Calculated properties

| formula | space group | system | method | remark | result |
|---|---|---|---|---|---|
| monoclinic InGaZnO4 (indium gallium zinc oxide) | P2/m | H–vacancy complex (H_i–V_In), ordered-cation cell, In site, coordination number 6 (O), d_avg = 2.19 Å, M = 2 μB (q = +2), M = 1 μB (q = +1) | HISS | the same atoms are lower as another defect; this method missed its lab check | (2+/+) double donor level above the valence band 1.22 eV; (2+/+) double donor level below the conduction band 2.82 eV |
| gaseous InHEt | - | name: ethylhydridoindium | G0W0@ωB97X-D3(BJ)//ωB97X-D3(BJ) | not checked against measurements | binding energy of the occupied level numbered 13 from the HOMO, degenerate sets counted once 24.3 eV |